Simulation summary

Q: What does r²SCAN, harmonic give for Mg2HgCdS4 (I-42m)?
A: The min ω_opt(Γ) (r2SCAN, < 0 if imaginary) is 46 cm^-1, the highest Γ-point phonon frequency without LO-TO splitting (r2SCAN) is 343 cm^-1, the lowest phonon frequency at cell-doubling wave vectors from r2SCAN (negative values denote imaginary modes) is 32 cm^-1, the phonon ω_min (r2SCAN, negative if imaginary, else 0) is 0 cm^-1, the phonon cutoff frequency from r2SCAN is 385 cm^-1 and the first moment of the normalized r2SCAN phonon density of states is 204 cm^-1.

Task: estimate the hybrid DFT (HSE06) result for TiGe₂O₆ (P4₂/mnm, no. 136).
Answer: atomic volume 10 Å³ per atom

Q: What does DFT (r2SCAN) give for Zr₂TiN (Immm, no. 71)?
A: The computed band-gap energy is 0.0 eV.

Task: estimate the r²SCAN with the coupling to phonons result for Sc₈O₇ (R3̄m, no. 166).
Answer: linear specific heat coefficient γ_el (r2SCAN, incl. any SOC correction) 34.46 mJ/(mol K²)

Task: estimate the r²SCAN+rVV10 result for AlSi₂Se₆ (I4̄2d, no. 122) (remark: the magnetic order is undecided).
Answer: maximum local moment m_max 0.09 μ_B, J_s 0.05 T, abs((N_↑ − N_↓)/(N_↑ + N_↓)) at E_F 72 % and lowest energy among non-FM spin configurations, referenced to FM 3 meV per magnetic atom

Q: What does DFT (r2SCAN) give for FeRu2Al4Si (P4/mmm)?
A: The formation energy per atom is -0.5 eV per atom.

Task: estimate the DFT (r2SCAN) result for the (111) facet of Ti₂Ni (Fd3̄m, no. 227).
Answer: specific surface energy 2.1 J/m^2

Q: What does vdW-DF-cx give for 3R-MoS₂?
A: The net magnetic moment μ is 0.0 μB per atom.

Q: What does DFT (r2SCAN) give for Hf₃RuOs₂ (P4/mmm, no. 123)?
A: The atomic volume is 17 Å³ per atom.

Task: estimate the derived from perturbation theory for the dielectric response (r²SCAN) result for Pb₄PoTe₃ (Pm3̄m, no. 221).
Answer: maximum principal refractive index n_max 5.12 and average Pb BEC 5.96 e

Q: What does DFT (r2SCAN) give for TlCu₄S₃ (P4/mmm, no. 123)?
A: The atomic volume is 18 Å³ per atom.

Task: estimate the DFT (r2SCAN) result for Fe₇CoAl₂Si₆ (R3̄m, no. 166) (spin-orbit: if heavy).
Answer: r2SCAN electron-phonon resistivity at 300 K in the lowest-resistivity direction, including any SOC correction 3.15 μΩ-cm, resistivity anisotropy ρ_max/ρ_min (r2SCAN, with any spin-orbit correction) 1.05, phonon-limited resistivity at 77 K from the Ziman formula (r2SCAN, including any spin-orbit correction) 0.22 μΩ-cm, r2SCAN phonon-limited temperature coefficient of resistivity α at 300 K with any correction for spin-orbit coupling 0.462 % per K, τ_Drude (300 K, r2SCAN, SOC-corrected where applicable) 103.0 fs and Drude plasma frequency from r2SCAN, SOC-corrected where applicable 3.82 eV

Q: What does r²SCAN+rVV10 give for CsSrAsSe4 (P212121)?
A: The calculated density is 4.56 g cm⁻³, the ΔE vs. competing phases is 52 meV per atom and the E_coh is 3.45 eV per atom.

In the lab, InS (Pnnm) shows a formation enthalpy of -138.1 kJ/mol, or -0.7157 eV/atom (298.15 K).
Q: What does HSE06+D3 give for InS (P63/mmc)?
A: The formation energy per atom is -0.6 eV per atom.

Task: estimate the DFT (r2SCAN) result for RaO (P6₃/mmc, no. 194).
Answer: atomic volume 23 Å³ per atom

Task: estimate the hybrid DFT (HSE06) result for CoAl₅(BO₃)₆ (P2₁/c, no. 14).
Answer: MFP below which phonons contribute 50% of κ_lat at 300 K (HSE06, BTE) 44.3 nm, average lattice thermal conductivity without isotope scattering at 300 K from the Boltzmann transport equation using HSE06 31.20 W m-1 K-1, four-phonon scattering rate normalized to the total rate for heat-carrying phonons at 300 K (BTE at the HSE06 level) 2.2 % and lattice thermal conductivity along the most conductive direction at 300 K from the Boltzmann transport equation with HSE06 34.58 W m-1 K-1

Task: estimate the DFT (r2SCAN) result for the (112̄0) facet of ordered PbZr₀.₅Ti₀.₅O₃ (R3m, no. 160) (remark: perhaps lowered by a distortion).
Answer: specific surface energy 1.1 J/m^2

When Y2WO6 (P2/c) is measured, the formation enthalpy is -2929 kJ/mol, or -3.373 eV/atom.
Task: estimate the hybrid DFT (HSE06) result for Y₂WO₆ (P321, no. 150).
Answer: formation energy per atom -3.1 eV per atom

Q: What does hybrid DFT (HSE06) give for Ba₂YbAl₂O₆ (R3̄m, no. 166)?
A: The computed minimum direct band gap is 0.86 eV.

Q: What does r²SCAN, for the best-conducting or the mean polarisation give for Li₂Ga (Cmcm, no. 63) (remark: above a zero of ε1 at 1.53 eV that is too damped to count)?
A: The energy of the lowest-lying plasmon mode for the most conducting or the mean polarization is 12.16 eV.

Task: estimate the DFT (r2SCAN) result for MgTiN₂ (R3̄m, no. 166).
Answer: bulk modulus K 218 GPa

Task: estimate the hybrid DFT (HSE06) result for CuIrO₂ (R3̄m, no. 166).
Answer: computed minimum direct band gap 2.91 eV, calculated density 9.82 g cm⁻³ and ΔE vs. competing phases 75 meV per atom

Task: estimate the DFT (r2SCAN) result for HfZr₂C₂ (R3̄m, no. 166).
Answer: computed band-gap energy 0.0 eV

Task: estimate the DFT (r2SCAN) result for AlSbO4 (I41md).
Answer: r2SCAN Boltzmann-transport lattice thermal conductivity κ_l along the best-conducting direction at 300 K 31.66 W m-1 K-1 and ratio of lattice thermal conductivity to coefficient of linear thermal expansion at 300 K (r2SCAN) 6.39 MW/m

Task: estimate the DFT (r2SCAN) result for Nb₁₂Sn₃Bi (Fm3̄, no. 202).
Answer: calculated density 9.27 g cm⁻³, ΔE vs. competing phases 0 meV per atom, E_coh 5.76 eV per atom and DOS at the Fermi level 1.41 per eV per atom

Task: estimate the DFT (r2SCAN) result for Li3MgHf8Zr4N16 (Fmm2).
Answer: formation energy per atom -1.8 eV per atom

Task: estimate the r²SCAN, of the electrons alone, at long wavelengths result for Ba₆Hf₅TiO₁₈ (C2/m, no. 12).
Answer: birefringence 0.002 and optical refractive index 2.135

Q: What does r²SCAN+D4 give for Pt₂Ag₅H₄ (I4/mmm, no. 139)?
A: The formation energy per atom is 0.1 eV per atom.

Q: What does DFT (r2SCAN) give for KSn₂SbSe₆ (P3̄1m, no. 162)?
A: The formation energy per atom is -0.6 eV per atom.

Q: What does PBEsol with the coupling to phonons give for Rb₃Po₄O₁₂ (Im3̄m, no. 229)?
A: The γ is 9.41 mJ/(mol K²).

Q: What does r²SCAN+U give for Ag₃CuO₂ (R3̄m, no. 166)?
A: The net magnetic moment μ is 0.0 μB per atom.

Q: What does r²SCANh give for Li₂GeP₂ (I4̄2d, no. 122)?
A: The computed minimum direct band gap is 2.28 eV, the calculated density is 2.64 g cm⁻³ and the ΔE vs. competing phases is 60 meV per atom.